According to r²SCAN+rVV10, a (10$\bar{1}$)-oriented surface of mercury cadmium manganese telluride Hg$_3$Cd$_8$MnTe$_{12}$ [P1, triclinic] has an E$_{surf}$ of 0.3 J/m2. According to DFT (r2SCAN), a (31$\bar{2}$)-oriented surface of Ca$_2$PdIn$_3$ intermetallic [Cm, monoclinic] has an E$_{surf}$ of 0.8 J/m2. At the DFT (r2SCAN) level, a (10$\bar{1}$0)-oriented surface of scandium cadmium nitride Sc$_2$CdN [P6$_3$/mmc, hexagonal] shows an E$_{surf}$ of 1.2 J/m2. According to DFT (r2SCAN), a (11$\bar{3}$)-oriented surface of double perovskite IrMgLa$_2$O$_6$ has an E$_{surf}$ of 1.4 J/m2. According to DFT (r2SCAN), a (210)-oriented surface of cubic spinel cadmium dichromium tetraoxide (remark: may be polar) has an E$_{surf}$ of 1.8 J/m2. At the DFT (r2SCAN) level, a (001)-oriented surface of Ta$_5$W intermetallic [C2/m, monoclinic] shows an E$_{surf}$ of 2.9 J/m2. At the DFT (r2SCAN) level, the (111) surface of YIn2Sn [P4/mmm] shows an E$_{surf}$ of 0.6 J/m2. According to r²SCAN+rVV10, a (332)-oriented surface of dizirconium silicide (Zr$_2$Si) [I4/mcm, tetragonal] has an E$_{surf}$ of 2.4 J/m2.